First-principles data

[DFT-PBEsol] MnFeCo2Si2 (P21/c), 2 + 2 superlattice: average bond length from Mn to its 15 closest atoms = 2.690 angstrom, average bond length from Fe to its 15 closest atoms = 2.679 angstrom